1. cubic diamond (C), S_{C}-C_{i}, charge +1, spin 1/2, about C1 symmetry, nucleus: C with 3 C at 1.33 to 1.44 Å, part of the defect and with the most spin: HSE06 hybrid DFT principal ¹³C hyperfine coupling constant of smallest magnitude 9.68 MHz, ¹³C hyperfine tensor eigenvalue with the second-largest absolute value 11.6 MHz, largest-magnitude principal value of the ¹³C hyperfine tensor 247 MHz, core contribution to A_iso(¹³C) -94.2 MHz
2. 4H-SiC (P6_3mc, hexagonal), Be_{Si}-Ti_{Si}, 4H polytype, charge 0, spin 1, on the hexagonal site of Si and the quasi-cubic site of Si, about Cs symmetry, nucleus: C with 1 Be at 1.79 Å and 3 Si at 1.87 to 1.88 Å, 3.16 Å from the atom with the most spin: HSE06 hybrid DFT principal ¹³C hyperfine coupling constant of smallest magnitude 1.85 MHz, ¹³C hyperfine tensor eigenvalue with the second-largest absolute value 3.77 MHz, largest-magnitude principal value of the ¹³C hyperfine tensor 11.7 MHz, core contribution to A_iso(¹³C) -4.23 MHz
3. alpha-Al2O3, C_{O}-Ga_{Al}, charge 0, spin 1, about C1 symmetry, nucleus: C with 1 Ga at 1.90 Å and 3 Al at 1.94 to 2.13 Å, part of the defect and with the most spin: HSE06 hybrid DFT principal ¹³C hyperfine coupling constant of smallest magnitude -45.3 MHz, ¹³C hyperfine tensor eigenvalue with the second-largest absolute value 55.1 MHz, largest-magnitude principal value of the ¹³C hyperfine tensor 63.3 MHz, core contribution to A_iso(¹³C) -78.5 MHz